DFT results

Within r²SCAN+rVV10, CoBr2 (space group Pnnm) is found to have a ρ of 5.22 g/cm³, a formation energy with respect to competing phases of 55 meV per atom and a cohesive energy (E_coh) of 3.20 eV atom⁻¹. Experimentally, CoBr2 (P-3m1) has a cohesive energy of 3.1 eV per atom. Experimentally, CoBr2 (hexagonal, P-3m1) has a density of 4.909 g/cm³ (298 K). YMg2PO6 (space group R-3) was studied in r²SCAN+rVV10, where its ρ equals 4.29 g/cm³, its formation energy with respect to competing phases equals 369 meV per atom and its cohesive energy (E_coh) equals 5.72 eV atom⁻¹. Rh4AsTe3 (space group Pmm2) was studied in r²SCAN, where its ρ equals 9.48 g/cm³, its formation energy with respect to competing phases equals 127 meV per atom, its cohesive energy (E_coh) equals 4.28 eV atom⁻¹ and its DOS(E_F) equals 0.49 per eV per atom. Within r²SCAN, YGeN2 (space group Pmm2) is found to have a ρ of 5.71 g/cm³ and a cohesive energy (E_coh) of 5.31 eV atom⁻¹. Within r²SCAN, TiTa2Co9 (space group P63/mmc) (non-spin-polarized) is found to have a ρ of 11.31 g/cm³, a cohesive energy (E_coh) of 5.30 eV atom⁻¹ and a DOS(E_F) of 0.746 per eV per atom. Na2Mn3SiO6 (space group P31m) was studied in r²SCAN+U, where its ρ equals 3.57 g/cm³ and its formation energy with respect to competing phases equals 21 meV per atom. Within r²SCAN, Nb4Mn6CoSi (space group P-3m1) is found to have a ρ of 7.85 g/cm³, a cohesive energy (E_coh) of 4.74 eV atom⁻¹ and a DOS(E_F) of 0.799 per eV per atom. Ti2Co2In (space group P4/mbm) was studied in r²SCAN, where its ρ equals 7.41 g/cm³, its formation energy with respect to competing phases equals 95 meV per atom, its cohesive energy (E_coh) equals 4.50 eV atom⁻¹ and its DOS(E_F) equals 0.89 per eV per atom. Mg3PtO5 (space group P-1) (no spin) was studied in r²SCAN, where its ρ equals 6.02 g/cm³ and its cohesive energy (E_coh) equals 4.98 eV atom⁻¹. Within r²SCAN+rVV10, LaPt2PO (space group Cmcm) (no spin) is found to have a ρ of 11.28 g/cm³, a cohesive energy (E_coh) of 6.39 eV atom⁻¹ and a DOS(E_F) of 0.331 per eV per atom. SiSe3 (space group P21/c) was studied in r²SCAN+rVV10, where its ρ equals 3.97 g/cm³, its formation energy with respect to competing phases equals 33 meV per atom and its cohesive energy (E_coh) equals 3.58 eV atom⁻¹. Within r²SCAN+U, Fe2Ti2O7 (space group C2/m) is found to have a ρ of 4.61 g/cm³ and a formation energy with respect to competing phases of 38 meV per atom.